Calculated properties

Co3Au3Sn2 in Pm | DFT (PBEsol) | mean distance from the Sn site to its 12 nearest neighbours: 2.850 Å
Fe7Sn in I4/mmm | r2SCAN meta-GGA (remark: doubtful: the cells may differ in a second way, such as a distortion that only some of them made, so their differences needn't come from the stated change) | mean distance from the Sn site to its 12 nearest neighbours: 2.724 Å
Sc6ZrSnO2 in Cm | r2SCAN meta-GGA | mean distance from the Sn site to its 12 nearest neighbours: 3.237 Å
Au5Sn in P2/m | DFT (PBEsol) | mean distance from the Sn site to its 12 nearest neighbours: 2.947 Å